DFT results

- silicon dangling bond with three silicon back bonds near the interface of HfO$_{2}$ on SiO$_{2}$/Si(001), 0.6 Å into the silicon from its upper (001) interface with SiO$_{2}$ (interface 1): HISS (remark: one site in one model; the same calculation in HSE06 failed its lab check) E$_{t}$ − E$_{v}$ (+1/0), Si 0.06 eV, E$_{t}$ − E$_{v}$ (0/-1), Si 1.16 eV
- interstitial H near the interface of SiO2 on Si(110), 5.2 Å into the amorphous SiO2 from interface 2, bonded to 1 O at charge +1, bonded to 1 Si at charge -1: TASK (remark: one site in one model; a metastable level in HSE06; a lower state of another sort isn't counted; the same calculation in HSE06 missed its lab check) E$_{t}$ − E$_{v}$ (0/-1), Si 0.22 eV